First-principles data

| compound | symmetry | case | method | volume [Å³/atom] |
|---|---|---|---|---|
| Sn3PbO4 | Cm | - | rev-vdW-DF2 | 18.2 |
| Sb2AlP2As | P3m1 | - | r²SCAN+D4 | 28.9 |
| WTi2V2C5 | R3m | +1.6% biaxial strain in the (0001) plane | PBE | 10.0 |
| PtNi3Al4 | R3 | - | PBEsol | 12.7 |